Formula & Symmetry & Case & Method & Result \\
\hline
Li5OP & P4/mmm & - & PBEsol+D3(BJ) & electron effective mass 0.45 m_0 \\
Hg2MgSTe2 & I-4m2 & (110) biaxial strain, ε = +0.5% & B3PW91 & calculated minimum direct band gap 1.258 eV \\
CaInSn intermetallic & P6_3/mmc & external pressure of 2 GPa & GGA-PBEsol & electronic DOS in a window of about ±0.2 eV centered on the Fermi energy 0.335 states/eV per atom \\
Hg2Pb2SSe3 & P3m1 & - & GLLB-SC & calculated minimum direct band gap 0.793 eV \\